Simulation summary

Compound	Case	Functional	Remark	Result
SiO2 on Si(001)	Si dangling bond (backed by three Si, a model of the Pb1 centre) with added O near the interface, 0.7 Å into the Si from interface 2	DFT-r2SCAN	one site in one model; a lower structure may be missing; the passivant also bonds to other atoms; the defect moves or rebonds away from this site; a nearby site is lower; the same calculation in HSE06 missed its lab check	trap energy ET − EV for the 0/-1 transition, referenced to the Si valence band 0.02 eV
chlorinated m-HfO2(-111) with 9.2 Cl/nm²	top Hf atom (originally bonded to 4 O and 3 Cl) carrying 2 N2H4, 1.31 nm² cell	r²SCAN+rVV10	includes the strain of a crowded layer	Bader charge of the Hf atom 2.49 e; total ligand charge by Bader partitioning 0.25 e; distance the Hf atom is displaced outwards 3.63 Å; shortest bond distance from the Hf atom to the surface 2.54 Å; number of surface atoms still bonded to the Hf atom 3
Ru(CH2CHCHCH)_ads → Ru_ads + CH2CHCHCH_ads on ruthenium (10-15)	-	r²SCAN+rVV10//rev-vdW-DF2	the same calculation in rev-vdW-DF2 missed its lab check	intrinsic activation energy of the surface step, from the adsorbed reactant 0.53 eV
Ge(110), with one H on each top Ge atom	etch step (*Ge)(*GeH)2GeH + H2O(g) + H2O(g) → (*Ge)(*GeH)2Ge(OH) + H2(g) + H2O(g) (H2O replacing H, with a second H2O as the proton's relay), 1.36 nm² cell	HSE06-D3(BJ)//r²SCAN+rVV10 with a ωB97M-V cluster correction	not checked against measurements	energy of co-adsorption of both molecules prior to reaction (exothermic negative) -0.45 eV; energy of the separated products relative to the separated reactants 0.04 eV; reaction energy before product desorption (relative to isolated reactants) -0.36 eV; total desorption energy of the two gaseous products 0.41 eV
C interstitial inside the layer of free-standing monolayer 1T-HfS2	-	r²SCAN+rVV10	the same atoms are lower as another defect; such values missed their lab check	transition level ε(2+/0) measured from the VBM 0.46 eV; transition level ε(2+/0) measured down from the CBM 1.16 eV; absolute (+2/0) transition level (vacuum level = 0) -6.25 eV
amorphous In-Ga-Zn oxide (In:Ga:Zn = 3:1:2)	O atom (bonded to 1 In, 1 Ga and 1 Zn; 2.39 Å from the defect) at interstitial H (charge +1; as a hydroxyl; nearest metals Zn at 2.5 Å, In at 2.7 Å, Ga at 2.8 Å, Ga at 3.0 Å and In at 3.1 Å)	LAK on r²SCAN geometries	such values missed their lab check; a learned potential made the glass; the structure isn't a minimum in HSE06	¹⁷O QCC (C_Q) 4.48 MHz
amorphous indium gallium zinc oxide with an atomic ratio of In:Ga:Zn = 3:2:1	O atom (neighbours Ga at 1.84 Å (which has 4 O), Zn at 1.96 Å (4 O), In at 2.04 Å (4 O); 2.72 Å from the defect) at an O vacancy (charge +2; the missing O was bonded to 2 In and 1 Zn; nearest metals In at 2.3 Å, In at 2.6 Å, Zn at 2.8 Å, Ga at 2.9 Å and Ga at 3.4 Å)	LAK ΔSCF on r²SCAN geometries	not checked against measurements; a learned potential made the glass; without the cell's charged background, about 0.2 eV higher per unit of positive charge	O 1s core-level binding energy shift relative to the O average in the defect-free film 0.23 eV
HCHO/β-Si3N4(0001) adsorption system with site densities of 6.0 per nm² for NH2 and 6.0 per nm² for NH	coverage 0.67 per nm², intact	rev-vdW-DF2//r²SCAN+rVV10	not checked against measurements; at best metastable, as a reacted form is lower in r2SCAN+rVV10	adsorption energy E_ads (negative = exothermic) -0.32 eV
single Nb adatom on H-terminated Si(111) (one H per surface Si atom)	including any reaction with the surface	HSE06+D3(BJ)//r²SCAN+rVV10	the same calculation in r2SCAN+rVV10 missed its lab check; it reacts with the surface, and a lower structure may well be missing	adatom binding energy Eb, free-atom reference (positive = bound) 3.50 eV
one Rh atom on unsupported monolayer h-BN with a hole formed by removing one N and its three neighbours, its 6 rim atoms each bonded to one H	where it lands	r²SCAN+rVV10	-	q_Bader(Rh) 0.08 e; local magnetic moment on the Rh atom from Hirshfeld partitioning 0.90 Bohr magnetons; net spin magnetization 1 Bohr magnetons; d_min(Rh–N) 2.14 Å; d_min(Rh–B) 2.21 Å
a-In-Ga-Zn-O (In:Ga:Zn = 4:2:3) containing an F_i defect	at a site where it rests at charge -1 as a fluoride ion, with F bonded to In at 2.25 Å, In at 2.31 Å, In at 2.47 Å, Fermi level at the conduction band minimum, against ½F2	DFT-HSE06	a learned potential made the glass; not checked against measurements; one site in one model	charged-state formation energy (q = -1) -3.15 eV
gas-phase reaction NbBr5 + HCl → NbBr4Cl + HBr	-	PW6B95-D3(BJ)//ωB97X-D3(BJ)	the same calculation in ωB97M-V missed its lab check on transition metals' reaction enthalpies	reaction enthalpy ΔHr (298 K) 1.9 kJ mol⁻¹
bromine–tin neutral-atom pair in isolation	lowest electronic state found, positive if the Sn end is positive	scalar-relativistic r²SCAN	-	μ at 2.2 Å separation 0.38 D
gas-phase dissociation Ni(iPr-amd) → Ni + iPr-amd	iPr-amd: N,N'-diisopropylacetamidinato	B2GP-PLYP-D3(BJ)//ωB97X-D3(BJ)	not checked against measurements	bond dissociation energy at 0 K 3.45 eV
low-density a-InGaZnO4 model with ρ = 5.24 g·cm⁻³	O atom (bonded to 2 In and 2 Zn; 2.76 Å from the defect) at an O vacancy holding two H (charge 0; as two H on metals; the missing O was bonded to 2 Ga and 1 Zn; nearest metals Ga at 1.9 Å, Zn at 2.1 Å, Ga at 2.2 Å, In at 3.4 Å and Ga at 3.7 Å)	HSE06 on r²SCAN geometries	such values missed their lab check; a learned potential made the glass	¹⁷O QCC (C_Q) -1.91 MHz
O-loss channel forming ReF5⁻ in DEA to gaseous ReOF5	-	PBE0-D3(BJ)//ωB97X-D3(BJ)	not checked against measurements	thermochemical threshold at 0 K 1.61 eV